DFT results

crystal	symmetry	functional	computed band gap [eV]
Na2Cu5S5	P63/mmc	r²SCAN	0.0
B3PS3	C2221, orthorhombic	r²SCAN	1.5